First-principles data

IrCoGeSi in P21, no. 4, -3% isotropic strain within the (001) plane | DFT-PBE | first-shell Si bond distance (max.) 3.181 Å | out-of-plane strain ε_⊥ for the (001) orientation 6.166 %
Hf3Ta2S6Se4 in P3m1, -1.2% biaxial strain in the (0001) plane | DFT (LDA) | DOS near E_F (about ±0.4 eV) 0.277 states/eV per atom
TaIr3O8 in Cmmm, no. 65, uniaxial strain ε = -2.25% along [001] | DFT-PBE | first-shell Ir bond distance (max.) 2.076 Å | ⟨ε_⊥⟩ 0.912 %
BaSr2Sn3O9 in P4/mmm, no. 123, +1.5% isotropic strain within the (001) plane | DFT-PBEsol (remark: doubtful) | hole eff. mass (directional harmonic avg.) 1.077 m0
GaAlO3 in R3c, +0.5% biaxial strain in the (0001) plane | DFT (LDA) | volume 9.0 Å³/atom
RuPd in Pm-3m, no. 221 | DFT-PBE | DOS near E_F (about ±0.2 eV) 1.137 states/eV per atom | average Fermi velocity 4.653 10⁵ m/s | E − E(P4/mmm) 241.6 meV atom⁻¹
ordered Mg0.2Cd0.2Hg0.6Se in Imm2, no. 44 | HSE06+D3(BJ) | computed VBM–CBM gap 0.83 eV
Zn5SSe3Te in Imm2 | DFT (LDA) (remark: doubtful) | hole eff. mass (directional harmonic avg.) 0.253 m0